DFT results

Experimentally, unstrained Al (Fm-3m) has a band gap of 0 eV (a metal, no gap). With DFT-PBEsol, we obtain for aluminum (space group Fm-3m, no. 225) (+2% (001) biaxial strain, out-of-plane dimension fixed) a calculated band gap of 0.00 eV.
Calculations on ordered Zr0.75Ti0.25O2 (space group Pm-3m, no. 221) with DFT-r2SCAN yield a calculated band gap of 2.04 eV.